Simulation summary

Within transition-state theory on r2SCAN+rVV10 (no better than guessing on published processes), the initial uptake of MoOCl4 with no inhibitor on bare TiN(100) versus amorphous SiO2 with 4.1 OH per nm² (precursor at 10 Pa) (remark: this method missed its lab check on sticking probabilities; first steps on ideal surfaces, not a film's selectivity; one patch of a glass that a learned potential made; the slab has a lower form; this approach missed its lab check on selectivity; uptake on TiN(100) may be too high) is found to have a log10 of the uptake rate on TiN(100) over that on SiO2 (250 °C) of 1.2, a log10 of the uptake rate on TiN(100) over that on SiO2 (400 °C) of 1.8 and a log10 of the uptake rate on TiN(100) over that on SiO2 (550 °C) of 2.3.